Calculated properties

Compound & Space group & Theory & Remark & Energy of mixing from TiO2 and ZrO2 in the I41/amd structure [meV/atom] \\
\hline
ZrTiO4 & I-4m2, no. 119 & DFT-PBEsol & doubtful: the cell and its end members may not have kept one structure & 29.39 \\
ZrTi3O8 & C222 & DFT-PBE & - & 16.02 \\